With rVV10, we obtain for a free-standing 2D crystal of CuNb2Se6 (C2/m, No. 12) (1 layer) a formation energy per atom of -0.5 eV atom⁻¹.
With r²SCAN+rVV10, we obtain for a free-standing 2D crystal of NiTa2F12 (P-1, No. 2) (1 layer) a formation energy per atom of -3.2 eV atom⁻¹.
With hybrid DFT (HSE06), we obtain for Ba2ZnSeO6 (Fm-3m, No. 225) a formation energy per atom of -1.8 eV atom⁻¹.
With DFT (LDA), we obtain for In4GaAlSb6 (P3m1, No. 156) a formation energy per atom of -0.1 eV atom⁻¹.
With SevenNet-0 (machine-learned potential), we obtain for Cs2PtSSe (Imm2, No. 44) a formation energy per atom of -0.9 eV atom⁻¹.
Calculations on ScNi2Ga (Fm-3m, No. 225) with DFT (r2SCAN) yield a formation energy per atom of -0.6 eV atom⁻¹.
Calculations on Cr4BC (Fdd2) with DFT (r2SCAN) yield a formation energy per atom of 0.0 eV atom⁻¹.
With vdW-DF-C09, we obtain for Pd4Au4Bi (I4/mmm, No. 139) (remark: doubtful: it includes the strain energy of another functional's geometry) a formation energy per atom of -0.1 eV atom⁻¹.
With hybrid DFT (HSE06), we obtain for LaIrSn3 (I4mm, No. 107) (remark: doubtful: it includes the strain energy of another functional's geometry) a formation energy per atom of -0.7 eV atom⁻¹.
Calculations on Fe8Co5Ni3 (P4mm) with hybrid DFT (HSE06) yield a formation energy per atom of -0.3 eV atom⁻¹.
Calculations on Sr2SnO4 (P42/ncm) with AM05 (remark: doubtful: it includes the strain energy of another functional's geometry) yield a formation energy per atom of -2.5 eV atom⁻¹.
Calculations on Ta2AuAl (P4mm, No. 99) with WC (remark: doubtful: it includes the strain energy of another functional's geometry) yield a formation energy per atom of -0.2 eV atom⁻¹.